Calculated properties

We ran GGA-PBEsol on a (010) slab of GaZnAgTe₃ in Cm, no. 8 (6.5-Å-thick slab) and found that its E_surf is 0.31 J/m2.